gaseous Ir(SiH3)(CO)3, name: tricarbonyl(silyl)iridium
functional: ωB97X-D3(BJ)
widest C–Ir–Si angle: 179 degrees